Within HSE06, monoclinic In3AlMg2Te8 (space group C2) is found to have a cell volume per atom of 35.2 Å³/atom. Within PBEsol, a thin (001)-oriented layer of Zn2Rh4Sr3 (about 8 Å thick (on the ordered crystal's own axes)) is found to have an electron work function of 2.95 eV. Within PBEsol, CaMg5AlGa (space group C2/c) is found to have a ρ of 2.317 g cm⁻³, an average nearest-neighbor distance ⟨dNN⟩ of 2.837 Å, an a-axis length of 9.434 Å, a unit cell dimension b of 10.59 Å, a c-axis length of 8.245 Å and a conventional unit cell angle β of 116.0 °. Within PBEsol0, rhombohedral TaAlTiNaO6 (space group R3) is found to have a theoretical band-gap energy of 2.91 eV. Within DD-r2SCANH, vanadium substituting for chromium (site 1 of 2) in tetragonal Cr2BiAgO8 (space group I-4) (1 in 8) is found to have a total spin moment ms of the cell of 1 μ_B. Within r2SCAN, a neutral missing silicon atom (4-fold site) in tetragonal CuIr4La2Si3 (space group P-4m2) (30-atom cell, from the pure elements) is found to have a defect formation energy of 2.26 eV. The (010) surface of ZnGaNO (space group Pmc21) (5.6 Å film) was studied in r2SCAN, where its surface energy σ equals 1.40 J m⁻². Within PET-OMat-S (machine-learned potential), the (100) surface of CuMoO4 (space group Cmcm) (8.4 Å film) is found to have a surface energy σ of 1.18 J m⁻². Aluminum substituting for tin (site 2 of 3) in orthorhombic ordered Sn0.6Ge0.4 (space group F222) (1 in 18) was studied in LDA, where its D(E) averaged from about 0.4 eV below to about 0.4 eV above EF equals 0.134 states/eV per atom. Cu2InAlS4 (space group Fmm2) was studied in HLE16, where its energy at which optical absorption first reaches 10 per micrometre equals 2.954 eV, its reflectance at 589 nm equals 18.23 %, its real part of the complex refractive index at 589 nm equals 2.484, its 589 nm extinction coefficient equals 0.114, its real part of the complex refractive index at 193 nm equals 2.119 and its 193 nm extinction coefficient equals 1.112. orthorhombic Nb2HfSb (space group Cmcm) was studied in HSE06, where its E_form equals -0.40 eV atom⁻¹. Within HSE06, the (110) surface of CsRb4Br5 (space group I4/mmm) (10.4 Å film) is found to have an electron affinity of 1.24 eV. Within optB86b-vdW, rhombohedral IrLi2Cl6 (space group R-3) is found to have a D(E) averaged from about 0.2 eV below to about 0.2 eV above EF of 0.736 states/eV per atom, a spin polarization near the Fermi level of -47.95 % and a maximum local spin moment of 0.538 μ_B. the (1 1 1) cubic In2La6N surface (space group Fm-3m) (17.5 Å film) was studied in LDA, where its electron work function equals 3.26 eV. Within HSE06, Sr2Au3Al6 (space group P-62m) is found to have a D(E) averaged from about 0.4 eV below to about 0.4 eV above EF of 0.359 states/eV per atom. The (100) surface of AgCu (space group P4/nmm) (4.3 Å film) was studied in r2SCAN, where its surface energy σ equals 1.34 J m⁻². Within PBEsol, orthorhombic Ni2Co2Pt4Mn (space group Immm) is found to have a cell volume per atom of 12.9 Å³/atom. A thin (110)-oriented layer of ordered W0.4Mo0.6 (about 9 Å thick) was studied in r2SCAN, where its electron work function equals 4.78 eV. A neutral oxygen self-interstitial in orthorhombic MnO2 (space group Pnnm) (24-atom cell) was studied in PBEsol, where its largest displacement magnitude among host-lattice atoms equals 0.571 Å. A neutral missing carbon atom in a sheet of Sc2CF2 (35-atom cell, from the pure elements) was studied in PBEsol, where its defect formation energy equals 1.91 eV. MgZnSi2Sb2As2 (space group C2) was studied in PBEsol (remark: doubtful), where its electron effective mass m* equals 0.07 m_e. Within HSE06+D3(BJ), a neutral hafnium-on-tellurium antisite in monoclinic ZrHf3Se6Te2 (space group P2/m) (24-atom cell, from the pure elements) (remark: doubtful: it includes the strain energy of another functional's geometry) is found to have a defect formation energy of 3.79 eV. the (1 1 0) tetragonal SnIn4Te5 surface (space group I4/mmm) (12.4 Å film) was studied in r2SCAN, where its electron work function equals 4.39 eV. Germanium substituting for gallium (site 3 of 3) in monoclinic Al3Ga4InP8 (space group Pm) (1 in 8) was studied in r2SCAN+rVV10, where its ΔE_sub equals 1.81 eV. N substituting for C in UB2C (space group R-3m) (1 in 6) was studied in r2SCAN, where its D(E) averaged from about 0.4 eV below to about 0.4 eV above EF equals 0.556 states/eV per atom, its spin polarization near the Fermi level equals 36.93 %, its total spin moment ms of the cell equals 11.64 μ_B and its maximum local spin moment equals 2.063 μ_B. Within HSE06, the (10-10) hexagonal Ga3FeNb2 surface (space group P63/mmc) (4.4 Å film) is found to have a D(E) averaged from about 0.2 eV below to about 0.2 eV above EF of 0.394 states/eV per atom, a spin polarization near the Fermi level of 42.26 % and a maximum local spin moment of 2.681 μ_B. Within r2SCAN, manganese substituting for tungsten in tetragonal Mo6WNb (space group P4/mmm) (1 in 4) is found to have a D(E) averaged from about 0.4 eV below to about 0.4 eV above EF of 0.522 states/eV per atom, a spin polarization near the Fermi level of 10.60 % and a maximum local spin moment of 3.063 μ_B. trigonal ZnNiGd (space group P31m) was studied in r2SCAN, where its D(E) averaged from about 0.4 eV below to about 0.4 eV above EF equals 0.643 states/eV per atom, its spin polarization near the Fermi level equals 8.56 % and its maximum local spin moment equals 6.892 μ_B. As substituting for Se (site 3 of 3) in a sheet of In8Te2Se3S3 (1 in 6) was studied in PBEsol (remark: doubtful), where its electron work function equals 5.45 eV. scheelite NbLuO4 (space group I41/a) was studied in HSE06, where its a-axis length equals 5.138 Å, its c-axis length equals 10.85 Å, its ρ equals 7.697 g cm⁻³, its average nearest-neighbor distance ⟨dNN⟩ equals 1.935 Å and its separation of the closest pair of atoms equals 1.863 Å. Within r2SCAN+rVV10, a neutral Hg-on-Si antisite in Li2HgSiSe4 (space group I-42m) (32-atom cell, from the pure elements) is found to have a defect formation energy of 3.48 eV. Rhenium substituting for tantalum in L12 Rh3Ta (space group Pm-3m) (1 in 8) was studied in PBEsol, where its ΔE_sub equals 2.21 eV.